Calculated properties

Within PBEsol, Rh$_3$Al$_4$ in Cm, monoclinic is found to have an average distance from the Rh site to the atoms in its nearest-neighbour shell of 2.718 angstrom.